DFT results

We ran scalar-relativistic ωB97M-V on the isolated neutral N–Kr diatomic system (lowest electronic state found, relative to the separate atoms) (remark: not checked against measurements) and found that its pair potential V(r) at r = 1.5 Å is 5.222 eV, its pair potential V(r) at r = 1.6 Å is 3.943 eV, its pair potential V(r) at r = 1.8 Å is 2.762 eV, its pair potential V(r) at r = 2 Å is 2.107 eV, its pair potential V(r) at r = 2.2 Å is 1.120 eV and its pair potential V(r) at r = 2.4 Å is 0.566 eV.